DFT results

r2SCAN molecular dynamics predicts that one impact of a neutral 15 eV Ar atom on pristine (100) facet of MgO (at normal incidence, aiming point 0.1 Å from the highest-lying atom (O), impact line 0.09 Å from top O and 0.10 Å from Mg 2.1 Å deeper than the top, slab temperature 0 K) (remark: the total energy wasn't well conserved; one trajectory, not a mean) has a kinetic energy of the atoms remaining in or on the target in the last MD frame (205 fs) of 5.63 eV, an end-of-run PE gain (after 205 fs) of 3.72 eV and an energy extracted by the damping forces emulating the rest of the solid over the whole 205 fs run of 2.57 eV.
r2SCAN molecular dynamics predicts that one impact of a neutral 25 eV Ar atom on monoclinic HfO₂(001), bare and reconstructed (incident normal to the surface, aimed at a point 0.1 Å from the highest Hf atom, on a line 1.72 Å from O at the top and 0.10 Å from Hf 0.9 Å under the top, slab at 0 K) (remark: one trajectory, not a mean) has a kinetic energy of the atoms remaining in or on the target in the last MD frame (297 fs) of 5.67 eV, an end-of-run PE gain (after 297 fs) of 5.73 eV and an energy extracted by the damping forces emulating the rest of the solid over the whole 297 fs run of 1.89 eV.
r2SCAN molecular dynamics predicts that one impact of a neutral 50 eV Ar atom on α-quartz SiO₂(0001) with 9.7 geminal silanols per nm² after substituting F for 6.3 OH per nm² (perpendicular impact, aimed 0.42 Å laterally from a surface F at the very top and 1.70 Å from a H atom 0.1 Å beneath the top, 0 K slab) (remark: the total energy wasn't well conserved; one trajectory, not a mean) has a kinetic energy of the atoms remaining in or on the target in the last MD frame (471 fs) of 8.77 eV, an end-of-run PE gain (after 471 fs) of 11.16 eV and an energy extracted by the damping forces emulating the rest of the solid over the whole 471 fs run of 30.40 eV.
r2SCAN molecular dynamics gives one impact of a neutral 50 eV Ar atom on bare TiN(100) (incident along the normal, on a line that passes 1.08 Å from N at the top and 1.12 Å from Ti 0.2 Å below the top, slab at 0 K) (remark: one trajectory, not a mean) a kinetic energy of the atoms remaining in or on the target in the last MD frame (370 fs) of 9.15 eV, an end-of-run PE gain (after 370 fs) of 14.91 eV and an energy extracted by the damping forces emulating the rest of the solid over the whole 370 fs run of 18.40 eV.
r2SCAN molecular dynamics predicts that one impact of a neutral 50 eV Ar atom on β-Si₃N₄(0001), bare and reconstructed (normally incident, offset 0.1 Å from the centre of the widest interatomic gap at the top, straight-line path 0.24 Å from the N 1.7 Å below the top and 1.54 Å from the Si 1.9 Å below the top, Ts = 0 K) (remark: the slab is thin for this impact; one trajectory, not a mean) has a kinetic energy of the atoms remaining in or on the target in the last MD frame (299 fs) of 3.36 eV, an end-of-run PE gain (after 299 fs) of 16.01 eV and an energy extracted by the damping forces emulating the rest of the solid over the whole 299 fs run of 26.23 eV.
r2SCAN molecular dynamics predicts that one impact of a neutral 25 eV Cl atom on free-standing single-layer hexagonal BN (incident along the normal, on a line that passes 0.71 Å from B at the top and 0.73 Å from N at the top, slab at 0 K) (remark: an atom too slow to escape was removed all the same; one trajectory, not a mean) has a kinetic energy of the atoms remaining in or on the target in the last MD frame (375 fs) of 9.00 eV, an end-of-run PE gain (after 375 fs) of 7.46 eV and an energy extracted by the damping forces emulating the rest of the solid over the whole 375 fs run of 8.69 eV.
r2SCAN molecular dynamics predicts that one impact of a neutral 15 eV Ar atom on adsorbate-free Si₀.₅Ge₀.₅(100) with p(2×2) dimer buckling (normal incidence, impact line 0.80 Å from a top Ge atom and 1.81 Å from another Ge atom 1.5 Å below the top, slab at 0 K) (remark: one trajectory, not a mean) has a kinetic energy of the atoms remaining in or on the target in the last MD frame (547 fs) of 2.66 eV, an end-of-run PE gain (after 547 fs) of 5.19 eV and an energy extracted by the damping forces emulating the rest of the solid over the whole 547 fs run of 3.77 eV.
r2SCAN molecular dynamics gives one impact of a neutral 5 eV H atom on reconstructed variant of F-bearing amorphous Al₂O₃ (θ = 0°, impact point 0.1 Å from the uppermost Al atom, impact parameter 0.84 Å to an F at +1.3 Å and 0.10 Å to an Al at 0 Å relative to the top, Ts = 0 K) (remark: one trajectory, not a mean; a learned potential made the glass) a kinetic energy of the atoms remaining in or on the target in the last MD frame (94 fs) of 0.25 eV, an end-of-run PE gain (after 94 fs) of 0.44 eV and an energy extracted by the damping forces emulating the rest of the solid over the whole 94 fs run of 0.01 eV.